Simulation summary

At the r²SCAN+rVV10 level, one Ta atom on substrate-free monolayer 1H-MoS<sub>2</sub> with a Mo-centred vacancy including three of its first-shell S atoms (cut from the top face) (remark: this method missed its lab check) shows a maximum binding energy over all sites, relative to the free atom (positive = bound) of 9.92 eV, an energy at the most stable site relative to bulk Ta of -1.61 eV and a most favorable site energy, adatom on the perfect sheet as reference of -6.80 eV.

At the harmonic transition-state theory on RPBE//rev-vdW-DF2 level, the CH<sub>3</sub>CH(CH)NC(CH<sub>3</sub>)N* + O* → CH<sub>3</sub>CH(C)NC(CH<sub>3</sub>)N* + OH* step on the (0001) surface of Co shows a log10 of the site-normalized forward rate constant in s⁻¹ at unit coverages, 200 °C of -0.5, a log10 of the site-normalized forward rate constant in s⁻¹ at unit coverages, 300 °C of 1.9, a log10 of the site-normalized forward rate constant in s⁻¹ at unit coverages, 400 °C of 3.6 and a log10 of the reverse rate coefficient in s⁻¹ per surface site at 300 °C, for unit coverages of the reacting species of 0.2.

According to binary-encounter-Bethe (BEB) theory on Hartree-Fock orbitals with an ωB97M-V threshold, gaseous Sn(NH2)4 (name: tetraamidotin) (remark: not checked against measurements) has a maximum total electron-impact ionization cross section of 13.9 Å² and a position of the maximum in the electron ionisation cross-section of 75 eV.

At the PBEsol ΔSCF on r²SCAN+rVV10 geometries level, a C atom (bonded to O and 2 C, and to Ru of the surface) of intact adsorbed acetone on clean (0001) surface of ruthenium (areal coverage of 0.99 per square nanometer) (remark: not checked against measurements) shows a core-level C 1s binding-energy shift (relative to C bonded to O and 2 C in gaseous acetone, after adding the adsorbate-free surface's work function) of -3.17 eV.

At the PW6B95-D3(BJ)//ωB97X-D3(BJ) level, the gas-phase addition reaction of MoOF<sub>4</sub> with N<sub>2</sub>H<sub>4</sub> giving Mo(NH<sub>2</sub>NH)(OH)F<sub>4</sub> (remark: not checked against measurements) shows a 298 K reaction enthalpy of -10.2 kJ mol⁻¹.

According to PBEsol (partly with r²SCAN force constants) + T-matrix and Boltzmann transport, indium vacancies in Ga1 In1 O4 Zn1 (R3m) (ordered cell, defect charge -3, defect density 1e20 cm⁻³, relaxation time approximation at 300 K, scattering by free carriers not included) (remark: the same calculation in r2SCAN missed its lab check on dopants that give free carriers; the defect's scattering is probably a little low; the real, disordered material conducts heat much less well; a lower structure may have been missed; this charge state may not be the stable one) has a phonon frequency at 50% thermal conductivity accumulation of 1.3 THz and a phonon MFP at 50% thermal conductivity accumulation of 200 nm.

At the HSE06 (partly with r²SCAN force constants) + T-matrix and Boltzmann transport level, iridium at the aluminum position in α-Al<sub>2</sub>O<sub>3</sub> (defect charge q = 0, n<sub>def</sub> = 1 × 10^20 cm^-3, orientation-averaged) (remark: the same calculation in r2SCAN missed its lab check) shows a lattice thermal conductivity (LTC) at T = 200 K of 37.2 W/mK, a lattice thermal conductivity (LTC) at T = 400 K of 19.0 W/mK and a lattice thermal conductivity (LTC) at T = 600 K of 13.4 W/mK.

According to optB88-vdW//r²SCAN+rVV10, the reaction [C4H10O3Si]H* + HfCl4 → [C4H10O3Si]HfCl3* + HCl at a full inhibitor layer of butyltrihydroxysilane (bound by Si(nBu)(OH)3 → SiC4H11O3* + ½ H2; 5.4 per nm²), less one molecule per cell, on bare tungsten(110) (1.48 nm² supercell) (remark: not checked against measurements; from a constrained structure, not a true saddle; the reference layer relaxed to a lower form) has an apparent activation energy relative to the separated reactants of 0.18 eV and a ΔE‡ (from the adsorbed state) of 0.72 eV.

At the r²SCAN ΔSCF on r²SCAN+rVV10 geometries level, a surface Mo atom (bonded to 10 Mo, and to C of the adsorbate; 0.1 Å above the adsorbate-free surface's top heavy atom; one of 2 alike) beside reacted tricarbonyl(2,3-dimethylbutadiene)ruthenium (split into C8H10O2Ru (on Mo) and CO (on Mo)) on clean (110) surface of molybdenum (areal coverage of 0.89 per square nanometer) (remark: its lab check passed, but had no case like this; other products may be lower) shows a binding energy of the Mo 3d5/2 photoemission line (zero at the Fermi level, calibrated using one measured line) of 227.71 eV, a XPS chemical shift of Mo 3d5/2 from the substrate component of -0.18 eV, a Mo 3d5/2 core-level shift excluding final-state screening, relative to the same line of the substrate of -0.14 eV and a final-state (screening) contribution to the Mo 3d5/2 binding energy shift from the substrate line of -0.04 eV.

At the rev-vdW-DF2 level, an ordered monolayer of the phosphonic acid C6H7O3P (R-PO(OH)2 → RPO3* + H2, R = phenyl) on (100) face of bare copper (surface density 5.26 molecules per nm², 2 in each cell) (remark: this kind of calculation missed its lab check) shows a film thickness from the topmost atom of the uncoated substrate to the topmost atom of the monolayer, ignoring hydrogen of 6.9 Å.

At the ωB97X-D3(BJ) level, gaseous Mo(CO)4(PMe3) (name: tetracarbonyl(trimethylphosphine)molybdenum) shows a Hirshfeld charge on Mo of 0.21 e, a lowest sum of C and O Hirshfeld charges within one carbonyl ligand of -0.18 e, a highest Hirshfeld charge on any carbonyl ligand of -0.08 e and a Hirshfeld charge on the trimethylphosphine ligand of 0.23 e.

At the binary-encounter-Bethe (BEB) theory on Hartree-Fock orbitals with an ωB97M-V threshold level, gaseous InCl3(OMe2) (name: trichloro(dimethyl ether)indium) (remark: not checked against measurements) shows an electron collisional ionisation rate coefficient in a Maxwellian plasma with kT_e = 2 eV of 3.2e-16 m³/s, an electron collisional ionisation rate coefficient in a Maxwellian plasma with kT_e = 3 eV of 3.1e-15 m³/s, an electron collisional ionisation rate coefficient in a Maxwellian plasma with kT_e = 5 eV of 2.3e-14 m³/s and an electron collisional ionisation rate coefficient in a Maxwellian plasma with kT_e = 10 eV of 1.3e-13 m³/s.

At the r²SCAN + a Boltzmann size-effect model level, Ni1 Si1 (Pmmn) (top-surface normal (011), J ∥ [100], single crystal, p = 0, b > a setting) (remark: not checked against measurements; its bulk resistivity comes from a calculation that missed its lab check) shows a line resistivity at 295 K (5 nm CD, aspect ratio 1) of 35.8 μΩ·cm, a line resistivity at 295 K (10 nm CD, aspect ratio 1) of 24.0 μΩ·cm and a line resistivity at 295 K (20 nm CD, aspect ratio 1) of 17.6 μΩ·cm.

According to DD-PBE0, one N atom replacing one O atom in amorphous In-Ga oxide (In:Ga atomic ratio 1:5) (O site, first-shell Ga at 1.89, 1.93, 2.06 and 2.28 Å in the undefected cell) (remark: a learned potential made the glass; not checked against measurements, and a related check on crystals missed; a single hole may be bound too weakly; one site in one model; includes a lasting rearrangement of the glass) has a correlation energy U including structural relaxation of 0.26 eV.

At the CCSD(T)//ωB97X-D3(BJ) level, e + IrF<sub>5</sub> → F + IrF<sub>4</sub>+ + 2e (dissociative ionization, gas phase) (remark: not checked against measurements; a ground state's spin is unsure) shows a thermochemical threshold at 0 K of 13.99 eV.

At the DD-r²SCAN level, Ge on Al's site next to Si on Al's site in wurtzite AlN (P63mc) (in its lowest form at each charge) (remark: not checked against measurements) shows a V<sub>rel</sub> (q = 0) of 4.8 Å3, a slope of the defect formation energy versus biaxial strain in the (001) plane (tensile positive) for charge state 0 of 61 meV/%, a strain derivative of the defect formation energy for uniaxial stress along [100] (tensile strain positive), charge state 0, minimum over defect orientations of 16 meV/% and a rate of change of the formation energy with uniaxial-stress tensile strain along [100], q = 0, highest value over orientations of 34 meV/%.